According to ωB97M-V//ωB97X-D3(BJ), the gas-phase insertion reaction of SiCl2 with SiH2Cl2 giving SiH2ClSiCl3 has a ΔrH(298 K) of -123.4 kJ/mol, a reaction free energy ΔG at 100 °C and 1 bar of -61.7 kJ/mol, a reaction free energy ΔG at 200 °C and 1 bar of -44.4 kJ/mol, a reaction free energy ΔG at 300 °C and 1 bar of -27.3 kJ/mol and a reaction free energy ΔG at 400 °C and 1 bar of -10.1 kJ/mol.
At the CCSD(T)//ωB97X-D3(BJ) level, the vapor-phase conversion of RhCl(PF3)2 into RhH2Cl(PF3)2 via H2 oxidative addition (remark: the same calculation in ωB97M-V missed its lab check on transition metals' reaction enthalpies) shows a ΔrH(298 K) of -39.5 kJ/mol.